First-principles data

## Ta3NbMo2 [P4/mmm]
PET-OMat-S (machine-learned potential) results
second-order elastic constant C44: 36.78 GPa
Poisson's ratio (Hill): 0.393
isotropic aggregate V_P: 4.500 km s⁻¹
shear sound speed (polycrystalline): 1.889 km s⁻¹
Debye temperature (elastic): 245.9 K

## W5Ti4 [No. 164]
PET-OMat-S (machine-learned potential) results
second-order elastic constant C44: 24.98 GPa
Poisson's ratio (Hill): 0.419
isotropic aggregate V_P: 4.154 km s⁻¹
shear sound speed (polycrystalline): 1.552 km s⁻¹
Debye temperature (elastic): 207.3 K